Calculated properties

Crystal  Case  Method  Remark  Frequency of the lowest of three localized F vibrations with the host held fixed [cm-1]  Vibrational wavenumber of F in the frozen host (intermediate of three modes) [cm-1]  Frequency of the highest of three localized F vibrations with the host held fixed [cm-1]
additional F atom in a-Ti35Al15N50  in one cell, at the most stable site, with nearby atoms Al 1.81, Ti 2.05, N 2.52 Å away  DFT (r2SCAN)  a most stable site has a host atom moved to another place, and a lower one may have been missed; a learned potential made the glass  231  390  425